{"formula": "Ni2Al5", "sg": "C2/c", "xc": "PET-OMat-S (machine-learned potential)", "volume [Å³/atom]": 14.5}
{"formula": "Sc₄Pt₂Ag", "sg": "R3̄m, #166", "xc": "SevenNet-l3i5 (machine-learned potential)", "volume [Å³/atom]": 20.5}
{"formula": "Sr3PdCu", "sg": "P21/m", "xc": "SevenNet-0 (machine-learned potential)", "volume [Å³/atom]": 34.2}
{"formula": "Rh₃Co₇", "sg": "Amm2, #38", "xc": "PBEsol", "volume [Å³/atom]": 11.5}
{"formula": "Y₃SbO₆", "sg": "R3̄, #148", "xc": "SevenNet-0 (machine-learned potential)", "volume [Å³/atom]": 15.6}
{"formula": "TiAlBr₂Cl₄", "sg": "P1̄, #2", "xc": "r2SCAN", "volume [Å³/atom]": 23.1}
{"formula": "CdZnHg2Se3Te", "sg": "Cm", "xc": "PET-OMAD-S (machine-learned potential)", "volume [Å³/atom]": 28.3}
{"formula": "NaLi3B4C4", "sg": "P-6m2", "xc": "LAK", "volume [Å³/atom]": 8.3}
{"formula": "Al2SnTe", "sg": "I-42d", "xc": "BEEF-vdW", "volume [Å³/atom]": 31.6}
{"formula": "Ag₄In", "sg": "R3̄m, #166", "xc": "r2SCAN", "volume [Å³/atom]": 18.6}
{"formula": "EuIrSn₂", "sg": "Cmcm, #63", "xc": "PBEsol", "volume [Å³/atom]": 22.3}
{"formula": "LaAuCu₂", "sg": "Cmcm, #63", "xc": "r2SCAN", "volume [Å³/atom]": 19.3}
{"formula": "CsRbZn2P2", "sg": "P-3m1", "xc": "HSE06", "volume [Å³/atom]": 27.7}
{"formula": "LaYNiCu", "sg": "F4̄3m, #216", "xc": "PET-OMat-S (machine-learned potential)", "volume [Å³/atom]": 21.7}
{"formula": "CeRuSn", "sg": "C2/m, #12", "xc": "r2SCAN", "volume [Å³/atom]": 22.9}
{"formula": "Ti₃Nb₃GeSi₂", "sg": "P6̄2m, #189", "xc": "r2SCAN", "volume [Å³/atom]": 16.1}